DFT results

We ran HSE06 on $\mathrm{Ta_{Hf}}$-$\mathrm{Al_{Hf}}$ in o-HfO$_2$ (space group Pca2$_1$, No. 29) (ground-state structure at each charge state q) (remark: the supercell may bias an open shell's anisotropy; not checked against measurements) and found that its dΔE_f/dε for (001) in-plane biaxial strain (positive in tension), q = -1, ε$_F$ = 0 at the VBM is 65 meV/% and its slope of defect formation energy vs. tensile strain, uniaxial stress along [100], charge -1, Fermi level at the valence band edge is 10 meV/%.
When an O atom (of a hydroxyl; neighbours Zn at 2.03 Å (which has 5 O), Zn at 2.06 Å (4 O), In at 2.33 Å (6 O); H at 0.997 Å; 1.0 Å from the defect) at interstitial H (charge +1; as a hydroxyl; nearest metals Zn at 2.4 Å, In at 2.5 Å, Zn at 2.5 Å, In at 2.6 Å and Zn at 2.7 Å) in amorphous oxide with a metal composition of In:Ga:Zn = 1:1:4 (broadened by 1 eV, energy scale aligned to the experimental peak of ZnO) is calculated with r²SCAN with a full core hole (remark: not checked against measurements; a learned potential made the glass; includes a lasting rearrangement of the glass), the O K-edge peak absorption cross section (single peak) is 1.71 Mb.
When a Si dangling bond (backed by three Si) near the interface of HfO2 on Si(001) (0.6 Å into the Si from interface 1, the upper (001) face of Si against HfO2, total charge 0, reaction: Si-H + HF → Si-F + H2) is calculated with RPBE + transition-state theory with a kT/h prefactor (remark: one path at one site in one model; not checked against measurements), the log10 of the zero-point-energy-corrected forward reaction frequency in Hz (s⁻¹) at 125 °C is 0.0, the log10 of the zero-point-energy-corrected forward reaction frequency in Hz (s⁻¹) at 400 °C is 5.5, the log10 of the ZPE-corrected reverse rate constant in s⁻¹ at 125 °C is -6.7 and the log10 of the ZPE-corrected reverse rate constant in s⁻¹ at 400 °C is 1.5.
We ran r²SCAN+rVV10 on the reaction N-H* + VCl4 → N-VCl3* + HCl (first ligand exchange) on β-Si$_3$N$_4$(0001) substrate with reactive-site densities of 6.0 NH$_2$/nm² and 6.0 NH/nm² (lateral cell area of 1.50 nm²) and found that its zero-point energy correction to the activation energy from the adsorbed state is -0.20 eV, its ΔE$_{ZPE}$ of the TS with respect to the separated reactants is -0.15 eV and its zero-point vibrational contribution to ΔE$_{ads}$ in the pre-reaction state is 0.05 eV.
When Sc on Ga's site next to interstitial N in wurtzite GaN (space group P63mc) (charge +2, spin 1/2, about Cs symmetry, nucleus: Ga with 3 N at 1.87 Å, 2.56 Å from the atom with the most spin) is calculated with PBEsol on HSE06 geometries (remark: the isotropic part lacks core polarization), the isotropic hyperfine parameter a(⁶⁹Ga) is 3.99 MHz and the Ga-69 dipolar hyperfine constant A$_{dip}$ (A∥ = A$_{iso}$ + 2A_dip) is 0.31 MHz.
We ran r²SCAN with semicore states on a Ga atom (bonded to 5 O at 1.88 to 2.06 Å) in amorphous oxide with a metal composition of In:Ga:Zn = 3:1:1 (defect-free, melt-quenched sample 5) (remark: such values missed their lab check; a learned potential made the glass) and found that its ⁷¹Ga quadrupolar coupling constant C_Q is -14.2 MHz.
When the short-circuited Cr/PbZr$_{0.5}$Ti$_{0.5}$O$_3$/Cr heterostructure (tetragonal P4mm film, all layers (001)-oriented) (16 cation planes thick, ending in (Zr,Ti)O2 below and PbO above, ordered alloy, bcc Cr strained to fit the film, abrupt single-domain model) is calculated with spin-polarized r²SCAN+rVV10 on geometries relaxed without spin (remark: not checked against measurements; an energy is sensitive to spin), the areal energy difference ΔE/A (polarised up minus polarised down) is 0.47 J m⁻².
We ran HSE06 ΔSCF on r²SCAN+rVV10 geometries on an O atom (bonded to C and Zr; one of 4 alike) of intact adsorbed Zr(OiPr)4 on low-cristobalite SiO$_2$ (101) facet terminated by single silanols at 4.9/nm² (adsorption density 0.61 nm⁻²) (remark: its lab check passed, but had no case like this; at best metastable, as a reacted form is lower) and found that its O 1s BE (vs. E$_{vac}$ of the adsorbate-free surface, one-point calibration to experiment) is 536.11 eV and its O 1s core-level shift with respect to the substrate line is -1.84 eV.